crystal & symmetry & functional & remark & lowest optical phonon at the zone centre (negative if imaginary) [cm⁻¹] \\
\hline
Al2CuAu7 & #139 & PBEsol & - & 47.65 \\
Sc5In2Al & I4/mmm & MACE-MPA-0 (machine-learned potential) & doubtful: it relaxed to a cell whose proportions differ from the given one's by over 8% & 108.6 \\
GaAg2PdF6 & #2 & SevenNet-l3i5 (machine-learned potential) & - & 49.76 \\
Ti3SiO & Cmcm & SevenNet-l3i5 (machine-learned potential) & - & 119.4 \\
La2PtCuGe4 & Amm2 & PET-MAD-S 1.6 (machine-learned potential) & - & 25.58 \\
InNbTa & #107 & PBEsol & - & 145.0 \\
NiPd3Se8 & #12 & rVV10 & - & 78.62 \\
PtV7 & #139 & MEAM (force field) & - & 124.8 \\
SnCd3K2P4 & #8 & PBEsol & - & 44.43 \\
Al2Ga4AsSb5 & #5 & PBEsol & - & 52.45 \\
Sn3Te2S2 & #12 & rev-vdW-DF2 & - & 37.66 \\
Ga2InPd8 & #71 & PBEsol & - & 82.30 \\
AgIn2SbTe2 & Cmc21 & PET-MAD-S 1.6+D3(BJ) (machine-learned potential) & - & 21.55 \\
Al2CoTi & #160 & MACE-MPA-0 (machine-learned potential) & - & 69.36 \\
Co5Rh2 & #166 & SevenNet-l3i5 (machine-learned potential) & - & 58.62 \\
Ir4TiSc3 & #123 & PET-MAD-S 1.6 (machine-learned potential) & - & 57.16 \\